formula  symmetry  case  functional  remark  result
HfNbS2Te2  P2/m  -  r²SCAN  -  density of states within about 0.2 eV of the Fermi energy 0.517 states/eV per atom
CaCu4Zn4  -  (101) film, about 11 Å thick (on the ordered crystal's own axes), with Li for the outermost Cu  r²SCAN  -  density of states within about 0.2 eV of the Fermi energy 0.434 states/eV per atom
Mg3La3AuIn2 intermetallic  P-62m  (10-10) slab, 19.9-Å-thick slab  BLYP  -  density of states within about 0.2 eV of the Fermi energy 1.038 states/eV per atom
MgAuAg3 intermetallic  Cmcm  -  r²SCAN  -  density of states within about 0.2 eV of the Fermi energy 0.286 states/eV per atom
Mn2CoZn  P4mm  -  HSE06  -  density of states within about 0.2 eV of the Fermi energy 0.556 states/eV per atom; electron spin polarization in an energy window around EF -51.03 %; highest spin moment of any atom 3.576 μ_B
YVGe (yttrium vanadium germanide)  P4/nmm  (100) slab, 9.6-Å-thick slab  PBEsol  -  density of states within about 0.2 eV of the Fermi energy 0.889 states/eV per atom; highest spin moment of any atom 0.000 μ_B; electron spin polarization in an energy window around EF 0.37 %
YMnSiN  -  (100)-cut slab, thickness t ≈ 7 Å (ordered-cell indices), Ni substitution at the outermost Mn sites  r²SCAN  -  density of states within about 0.2 eV of the Fermi energy 0.316 states/eV per atom; electron spin polarization in an energy window around EF -23.45 %; highest spin moment of any atom 2.208 μ_B
La5NiTe2 (lanthanum nickel telluride)  Pbam  (010) slab, 18.8-Å-thick slab  r²SCAN  -  density of states within about 0.2 eV of the Fermi energy 1.143 states/eV per atom
AlB2-type zirconium diboride(10-11) surface  -  10.8-Å-thick slab  optB88-vdW  -  density of states within about 0.2 eV of the Fermi energy 0.277 states/eV per atom
D023 MgAg3(100) surface  I4/mmm  4.1-Å-thick slab  r²SCAN  doubtful  density of states within about 0.2 eV of the Fermi energy 0.441 states/eV per atom
ZrAgAl intermetallic  -  (100)-cut slab, ca. 11 Å thick, outermost silver exchanged for palladium  r²SCAN  -  density of states within about 0.2 eV of the Fermi energy 0.656 states/eV per atom
CaMgAuIn intermetallic  -  (110)-cut slab, thickness: approx. 12 Å, indexing: ordered cell  PBEsol  -  density of states within about 0.2 eV of the Fermi energy 0.559 states/eV per atom
W2MoCo3 intermetallic  Pmm2  (110) slab, 8.5-Å-thick slab  r²SCAN  -  density of states within about 0.2 eV of the Fermi energy 1.198 states/eV per atom
SrCuGe (strontium copper germanide)  P2_13  (001) slab, 6.5-Å-thick slab  PBEsol  -  density of states within about 0.2 eV of the Fermi energy 0.451 states/eV per atom
Mg4Cu5Zn  P4/mmm  (110) surface, 4.4 Å film  vdW-DF2  doubtful  density of states within about 0.2 eV of the Fermi energy 0.437 states/eV per atom
ErZn intermetallic  -  (110)-cut slab, around 7 Å in thickness  PBEsol  -  density of states within about 0.2 eV of the Fermi energy 3.863 states/eV per atom; electron spin polarization in an energy window around EF -75.03 %; highest spin moment of any atom 2.469 μ_B